Within PET-OMat-S (machine-learned potential), MgPbS<sub>2</sub> (R-3m, rhombohedral) (remark: without LO-TO splitting) is found to have a top optical phonon of 259 cm-1.
A Cd dopant on a Ga site in TlSe-type InGaTe<sub>2</sub> (1 of 8 replaced) was studied in HSE06 hybrid DFT, where its calculated gap between filled and empty levels equals 0.000 eV.
A neutral N monovacancy (site 4 of 4) in Ga<sub>2</sub>AlN<sub>2</sub>As (Pm, monoclinic) (cell size N<sub>atoms</sub> = 24) was studied in HSE06 hybrid DFT, where its density of states within about 0.4 eV of the Fermi level equals 0.098 states/eV per atom.
Sr<sub>2</sub>CaPd<sub>3</sub>Sb<sub>4</sub> (C222, orthorhombic) was studied in r2SCAN meta-GGA, where its lattice constant a equals 6.564 Å, its lattice constant b equals 6.568 Å and its lattice constant c equals 11.89 Å.
Within HSE06+D3(BJ), a neutral Ta monovacancy (next to 3 S and 3 Se) in TaMoSSe<sub>3</sub> (P3m1, trigonal) (cell size N<sub>atoms</sub> = 48) is found to have a density of states within about 0.4 eV of the Fermi level of 0.219 states/eV per atom.
LaNi9In2 (P4/mbm) was studied in AM05, where its density of states within about 0.4 eV of the Fermi level equals 1.368 states/eV per atom and its largest spin moment on one atom equals 0.001 μB.
Within DFT-LDA, Hf<sub>2</sub>Ti<sub>2</sub>Ni<sub>4</sub>Si<sub>3</sub>Ge (Cm, monoclinic) (remark: doubtful: it includes the strain energy of another functional's geometry) is found to have an energy of formation of -0.82 eV/atom.
rutile WO2 (P42/mnm) was studied in WC, where its density of states within about 0.4 eV of the Fermi level equals 0.277 states/eV per atom.
Within r2SCAN meta-GGA, the (100) surface plane of Hf<sub>2</sub>AlSi<sub>2</sub> (Immm, orthorhombic) (3.8 Å thick) (remark: doubtful: the cells may differ in a second way, such as a distortion that only some of them made, so their differences needn't come from the stated change) is found to have a work function of 4.49 eV.
The (100) surface plane of V<sub>3</sub>W<sub>3</sub>Mo<sub>2</sub> (Immm, orthorhombic) (6.1 Å thick) was studied in r²SCAN+rVV10+SOC (remark: doubtful: the cells may differ in a second way, such as a distortion that only some of them made, so their differences needn't come from the stated change), where its surface energy equals 3.90 J/m2.
Within DFT (PBEsol), CsKRb<sub>2</sub>Ca<sub>4</sub>As<sub>4</sub> (I4mm, tetragonal) is found to have a calculated band gap of 1.37 eV.
A La dopant on a Sc site in Sc<sub>2</sub>PBi (R-3m, rhombohedral) (1 of 14 replaced) was studied in HSE06 hybrid DFT, where its substitution energy equals 0.03 eV.
Within r2SCAN meta-GGA, the (010) surface plane of Sn<sub>5</sub>S<sub>6</sub> (C2/m, monoclinic) (11.2 Å thick) is found to have an ionization energy of 5.08 eV.
Within PET-MAD-S 1.6 (machine-learned potential), the (010) surface plane of NaLi<sub>2</sub>AsO<sub>4</sub> (Pmn2<sub>1</sub>, orthorhombic) (10.4 Å thick) is found to have a surface energy of 0.51 J/m2.
Within DFT-LDA, a neutral Ag vacancy (site 3 of 3) in Ag6Zn6Sn (C2/m) (26-atom cell) is found to have a density of states within about 0.4 eV of the Fermi level of 0.289 states/eV per atom.
A substitutional Cl impurity in black P (Cmce, orthorhombic) (1 of 24 replaced) was studied in HSE06+D3(BJ) (remark: doubtful: it includes the strain energy of another functional's geometry), where its substitution energy equals 2.34 eV.